Computed values

monoclinic Sn4SSeTe2 in Pm by LDA -> calculated energy band gap 0.3 eV